{"formula": "α-cristobalite SiO2(101) surface with 4.9 single silanol groups per nm²", "case": "band of the O-H stretch of hydrogen-bonded OH bonded to Si (one mode per cell) at the reacting site before the step O-MoOCl3* + H2O → O-MoOCl2(OH)* + HCl (earlier: MoOCl4 binds at O-H and loses Cl as HCl), lateral cell size 1.6 nm²", "xc": "GGA-PBEsol", "mean length of the stretching bonds [Å]": 0.985}
{"formula": "hydroxylated (-111) surface of monoclinic HfO2 with 2.3 terminal OH/nm² and 2.3 bridging OH/nm²", "case": "band of the antisymmetric Hf-O stretch of O bonded to three Hf and Si (one mode per cell) at the reacting site after the step O-H* + SiH3(NSi2H6) → O-SiH3* + disilazane, lateral cell size 1.3 nm²", "xc": "rev-vdW-DF2", "remark": "the product may have lower forms", "mean length of the stretching bonds [Å]": 2.202}
{"formula": "germanium (100)-(2×1) surface with one SH group and one hydrogen atom per dimer and the groups lined up on one side of the row", "case": "band of the S-H stretch of weakly hydrogen-bonded SH bonded to Ge (mixed with the S-H stretch of SH bonded to Ge; one mode per cell) at the reacting site before the step S-H* + Hf(NMe2)4 → S-Hf(NMe2)3* + HNMe2, lateral cell size 1.3 nm²", "xc": "GGA-PBEsol", "mean length of the stretching bonds [Å]": 1.363}
{"formula": "β-Si3N4(0001) with NH2 and NH coverages of 6.0 and 6.0 nm⁻²", "case": "band of the C-C stretch of CH3 bonded to C (mixed with the rock of CH3 bonded to C; the higher in wavenumber of 2 such; 2 modes per cell) at the reacting site after the step N-H* + Hf(NEtMe)4 → N-Hf(NEtMe)3* + HNEtMe, lateral cell size 1.5 nm²", "xc": "r²SCAN+rVV10", "remark": "the product may have lower forms", "mean length of the stretching bonds [Å]": 1.530, "Cartesian force constant between the bond's two atoms (along the bond) [eV/Å²]": 16.7, "share of the named motion in the band [%]": 36}
{"formula": "hydroxylated anatase TiO2(001), with 4.7 terminal OH per nm²", "case": "band of the O-H stretch of hydrogen-bonded OH bonded to Ti (the higher in wavenumber of 2 such; one mode per cell), 1.3 nm² cell", "xc": "GGA-PBEsol", "remark": "the real surface's full reconstruction is left out", "mean length of the stretching bonds [Å]": 1.026}
{"formula": "bare (0001)-oriented Ru", "case": "band of the antisymmetric N-C stretch of CH3 bonded to N (mixed with the rock of CH3 bonded to N; the lower in wavenumber of 2 such; 2 modes per cell) at the reacting site after the step Ta(NMe2)5 → Ta(NMe2)4* + NMe2*, lateral cell size 1.0 nm²", "xc": "r²SCAN+rVV10", "remark": "the product may have lower forms", "mean length of the stretching bonds [Å]": 1.467, "Cartesian force constant between the bond's two atoms (along the bond) [eV/Å²]": 17.5, "share of the named motion in the band [%]": 52}
{"formula": "(0001)-oriented α-Al2O3 with a hydroxylated surface (15.3 bridging OH sites/nm²)", "case": "band of the Al-O stretch of OH bonded to two Al (5 modes per cell) at the reacting site before the step O-H* + O-HfCl3* → (O)2HfCl2* + HCl (earlier: HfCl4 binds at O-H and loses Cl as HCl), lateral cell size 1.4 nm²", "xc": "rev-vdW-DF2", "mean length of the stretching bonds [Å]": 1.815}
{"formula": "bare (110)-oriented Mo", "case": "band of the antisymmetric Ta-Cl stretch of Cl bonded to Mo and Ta (mixed with the symmetric Mo-Cl stretch of Cl bonded to three Mo; one mode per cell) at the reacting site after the step TaCl5 → TaCl4* + Cl*, lateral cell size 1.1 nm²", "xc": "rev-vdW-DF2", "remark": "the product may have lower forms", "mean length of the stretching bonds [Å]": 2.425}
{"formula": "otherwise H-covered Si(001)-2×1", "case": "band of the Si-Si stretch of SiH3 bonded to Si (mixed with the motion of the slab's own bonds; one mode per cell) at the reacting site after the step SiH3Cl(g) → SiH3* + Cl* (at the two atoms of one dimer (bare Si and bare Si)), 2.4 nm² cell", "xc": "rev-vdW-DF2", "remark": "the product may have lower forms", "mean length of the stretching bonds [Å]": 2.346}
{"formula": "amorphous InGaZnO4 surface model (OH coverage = 6.9 nm⁻²)", "case": "band of the Hf-O stretch of O bonded to Hf and two Zn (mixed with the symmetric Zn-O stretch of O bonded to Hf and two Zn; one mode per cell) at the reacting site before the step O-HfCl3* + H2O → O-HfCl2(OH)* + HCl (earlier: HfCl4 binds at O-H and loses Cl as HCl), lateral cell size 1.2 nm²", "xc": "r²SCAN+rVV10", "remark": "one small patch, and a learned potential made the glass; other bonds also changed, which the equation doesn't show", "mean length of the stretching bonds [Å]": 1.923, "Cartesian force constant between the bond's two atoms (along the bond) [eV/Å²]": 20.8, "share of the named motion in the band [%]": 73}
{"formula": "bare MgO(100)", "case": "band of the symmetric C-H stretch of CH3 bonded to Si (2 modes per cell) at the reacting site after the step SiMe3(NMe2) → SiMe3* + NMe2*, 1.4 nm² cell", "xc": "HSE06-D3(BJ)", "remark": "the product may have lower forms", "mean length of the stretching bonds [Å]": 1.093}
{"formula": "bare Rh(111)", "case": "band of the Mo-F stretch of F bonded to Mo (one mode per cell) at the reacting site after the step MoF6 → MoF5* + F*, 1.0 nm² cell", "xc": "rev-vdW-DF2", "remark": "the product may have lower forms", "mean length of the stretching bonds [Å]": 1.854}